Simulation summary

Crystal & Symmetry & experimental value & Method & Result \\
\hline
orthorhombic La2NiSe & No. 63 & - & r²SCAN+rVV10 & interband ε2 (0.5 eV) 78; interband ε2 (0.75 eV) 40; interband ε2 (1 eV) 31; interband ε2 (1.25 eV) 20; interband ε2 (1.5 eV) 12; interband ε2 (2 eV) 11 \\
triclinic Zn(HF)2(AsF6)2 & No. 2 & - & r²SCAN+rVV10 shifted to the HSE06 gap & refractive index at 589 nm (at 50° from a) 1.42; refractive index at 589 nm (at 40° from c) 1.42; refractive index at 589 nm (at 35° from b) 1.45 \\
monoclinic Ag2AuZn8 & No. 12 & - & r²SCAN & colour CIELAB (L*) 89; colour CIELAB (a*) 0.00; colour CIELAB (b*) -1; colour CIELAB (C*) 1 \\
monoclinic AgAl3 & No. 13 & - & r²SCAN & interband ε2 (0.5 eV) 146; interband ε2 (0.75 eV) 86; interband ε2 (1 eV) 51; interband ε2 (1.25 eV) 35; interband ε2 (1.5 eV) 29; interband ε2 (2 eV) 26 \\
orthorhombic Fe2RuGe & No. 47 & - & r²SCAN & mean Bader charge (Fe) 0.29 e; mean Bader charge (Ru) -0.60 e; mean Bader charge (Ge) 0.02 e \\
LuMoO4 & C2/c & - & r²SCAN+U & elastic constant (C44) 65.7 GPa; elastic constant (C55) 98.8 GPa; elastic constant (C66) 71.6 GPa; elastic constant (C15) -2.1 GPa; elastic constant (C25) -8.1 GPa; elastic constant (C35) -17.0 GPa \\
tetragonal La2ZnAl7 & No. 99 & - & r²SCAN & width of hyperbolic range 0.00 eV; mean interband ε2 from 800 to 2500 nm 41 \\
monoclinic Rb2K3PuO6 & No. 12 & - & r²SCAN+U & site moments (Pu) 1.30 μB \\
trigonal LiEuGaF6 & No. 163 & - & r²SCAN & magnetic moment 0.78 μB per atom \\
cobaltomenite (CoSeO3·2H2O) & - & density = 3.42 g/cm³ (cobaltomenite, calculated from X-ray cell) & r²SCAN+U & energy above hull 0.0 meV/atom; density 3.44 g/cm³ \\
orthorhombic C7H7IO & No. 29 & - & HSE06 & calculated band gap 4.39 eV \\
orthorhombic NbZnAl & No. 74 & - & r²SCAN & interband ε2 (0.5 eV) 61; interband ε2 (0.75 eV) 39; interband ε2 (1 eV) 28; interband ε2 (1.25 eV) 30; interband ε2 (1.5 eV) 28; interband ε2 (2 eV) 22 \\
Ba3CaGe2O8 & P-3m1 & - & r²SCAN & bulk over shear modulus 1.78; longitudinal sound speed 5.23 km/s; transverse sound speed 2.96 km/s; mean sound speed 3.29 km/s; Debye temperature 388 K; minimum lattice thermal conductivity 0.97 W/(m K) \\
tetragonal K3Zn2F7 & No. 139 & - & HSE06 & calculated band gap 6.63 eV \\
CsAlTiO4 & Imm2 & - & r²SCAN & electron mass (along a) 15 m_e; electron mass (along b) 34 m_e; electron mass (along c) 43 m_e \\
triclinic PuS2O9 & No. 2 & - & r²SCAN & distance to the next valence band of its spin 0.07 eV \\
C2H8Cl2CuN4 & C2/c & - & r²SCAN+rVV10 shifted to the HSE06 gap & refractive index at 589 nm (at 56° from c) 1.59; refractive index at 589 nm (along b) 1.91; refractive index at 589 nm (at 26° from a) 1.93 \\
monoclinic Y2Ag2SeS3 & No. 8 & - & r²SCAN+SOC & r2SCAN gap with the coupling 1.47 eV \\
C12H20Cl2PtS2 & P21/c & - & r²SCAN+rVV10 & electrons per atom (filled shells, Cl 3p) 5.5; band centre from the valence band top (filled shells, Cl 3p) -2.16 eV \\
Hf3NiCu2Zn3 & P-62m & - & r²SCAN & mean Bader charge (Hf) 1.59 e; mean Bader charge (Ni) -0.91 e; mean Bader charge (Cu) -1.38 e; mean Bader charge (Zn) -0.37 e \\
rhombohedral Bi2AlCrO6 & No. 146 & - & r²SCAN+U & mean Bader basin volume (Bi) 16.8 Å³; mean Bader basin volume (Al) 3.2 Å³; mean Bader basin volume (Cr) 7.5 Å³; mean Bader basin volume (O) 11.9 Å³ \\
tetragonal Hf5SnSb2 & No. 140 & - & r²SCAN & states at the Fermi level per eV per atom of its element (Hf 5d) 0.81; states at the Fermi level per eV per atom of its element (Sn 5s) 0.005; states at the Fermi level per eV per atom of its element (Sn 5p) 0.082; states at the Fermi level per eV per atom of its element (Sb 5s) 0.015; states at the Fermi level per eV per atom of its element (Sb 5p) 0.064 \\
tetragonal Ca2SnGe2 & No. 127 & - & r²SCAN & electrons per atom (filled shells, Ge 4p) 3.4; band centre from the Fermi level (filled shells, Ge 4p) -2.37 eV \\
Fe3IrPt4 & Pmma & - & r²SCAN & calculated band gap 0.00 eV \\
Sr2Ag3Ge & Pmm2 & - & r²SCAN & permittivity at 633 nm (ε1) 0.98; permittivity at 633 nm (ε2) 15 \\
monoclinic Ba3Ge2P4 & No. 15 & - & r²SCAN+rVV10 & field gradient Vzz (Ge) -8.51 ×10²¹ V/m²; field gradient's asymmetry (Ge) 0.99; quadrupole coupling size (Ge) 40.3 MHz; highest NQR line (Ge) 6.15 MHz \\
orthorhombic TlFeUSe3 & No. 63 & - & HSE06 & calculated gap of one spin 2.96 eV \\
hexagonal KZnP & No. 187 & - & r²SCAN+rVV10 & mean Bader basin volume (K) 21.3 Å³; mean Bader basin volume (Zn) 18.5 Å³; mean Bader basin volume (P) 31.7 Å³ \\
monoclinic Ba2MgIn3 & No. 8 & - & r²SCAN & elastic constant (C46) 5.5 GPa \\
α-bismuth tantalate & - & - & r²SCAN & distance to the next valence band 0.00 eV \\
monoclinic Hf5TiN5 & No. 12 & - & r²SCAN & states at the Fermi level 0.34 per eV per atom \\
orthorhombic V2GaGe2 & No. 64 & - & r²SCAN & states at the Fermi level per eV per atom of its element (V 3d) 1.03; states at the Fermi level per eV per atom of its element (Ga 4s) 0.031; states at the Fermi level per eV per atom of its element (Ga 4p) 0.087; states at the Fermi level per eV per atom of its element (Ge 4s) 0.024; states at the Fermi level per eV per atom of its element (Ge 4p) 0.17 \\